Calculated properties

Co3RuNb2 (P63/mmc, no. 194), (10-10) surface, 8.2 Å film; hybrid DFT (HSE06) (remark: doubtful: it includes the strain energy of another functional's geometry); specific surface energy: 2.2 J/m^2
Mo2FeRbO8 (P-3, no. 147), (10-10) surface, 4.9 Å film; hybrid DFT (HSE06) (remark: not the ground state); ionisation energy: 8.8 eV